Calculated properties

Crystal	Space group	System	Functional	Long-wavelength refractive index from DMFT	experiment
Ni₃GeO₆	R3	double counting: following, bands: r2scan, kelvin: 600, wavelength: 633	r2SCAN+DMFT at 600 K with no U on the anions, paramagnetic, at long wavelengths	3.02	-
V₃NbO₆	R3	double counting: following, bands: r2scan, kelvin: 600, wavelength: 633	r2SCAN+DMFT at 600 K with no U on the anions, paramagnetic, at long wavelengths	2.82	-
V2WO6	P321	double counting: following, bands: r2scan, kelvin: 600, wavelength: 633	r2SCAN+DMFT at 600 K with no U on the anions, paramagnetic, at long wavelengths	3.14	-
Ni7O8	Cmmm	double counting: following, bands: r2scan, kelvin: 600, wavelength: 633	r2SCAN+DMFT at 600 K with a U on the anions, paramagnetic, at long wavelengths	2.09	-
crednerite MnCuO₂	-	double counting: following, bands: pbesol, kelvin: 600, wavelength: 633	PBEsol+DMFT at 600 K with no U on the anions, paramagnetic, at long wavelengths	2.77	-
VNb₂O₄	Pnnm	double counting: following, bands: r2scan, kelvin: 600, wavelength: 633	r2SCAN+DMFT at 600 K with no U on the anions, paramagnetic, at long wavelengths	3.03	-
rutile manganese(IV) oxide	-	double counting: following, bands: pbesol, kelvin: 600, wavelength: 633	PBEsol+DMFT at 600 K with no U on the anions, paramagnetic, at long wavelengths	3.10	MnO2 (pyrolusite, P42/mnm): refractive index 2.4 (at 589 nm)
PdFe₂MgO₆	Pna2₁	-	PBEsol+DMFT at 600 K with no U on the anions, paramagnetic, at long wavelengths	2.70	-
V₃Nb₆O₁₁	P1	-	r2SCAN+DMFT at 600 K with no U on the anions, paramagnetic, at long wavelengths	3.29	-
WVO₄	I4₁md	-	r2SCAN+DMFT at 600 K with no U on the anions, paramagnetic, at long wavelengths	2.89	-
CrVWO6	P42nm	double counting: following, bands: r2scan, kelvin: 600, wavelength: 633	r2SCAN+DMFT at 600 K with no U on the anions, paramagnetic, at long wavelengths	2.86	-
V₂Nb₂TiO₆	Cmcm	double counting: following, bands: r2scan, kelvin: 600, wavelength: 633	r2SCAN+DMFT at 600 K with no U on the anions, paramagnetic, at long wavelengths	3.24	-